## Ti2V2O9 in C2/m
r²SCAN results
mass density: 3.50 g/cc
energy above the convex hull of competing phases: 57 meV per atom
E_coh: 6.23 eV per atom

## K2PdSe2 in C2/m
r²SCAN+rVV10 results
mass density: 4.03 g/cc
energy above the convex hull of competing phases: 44 meV per atom
E_coh: 3.34 eV per atom

## Cu2AsO4 in I41/amd
r²SCAN results
mass density: 5.56 g/cc
energy above the convex hull of competing phases: 50 meV per atom
E_coh: 4.10 eV per atom
DOS at EF: 0.40 per eV per atom

## Ba4Mn4SiO28P7 in P1
r²SCAN+U results
mass density: 4.17 g/cc
energy above the convex hull of competing phases: 21 meV per atom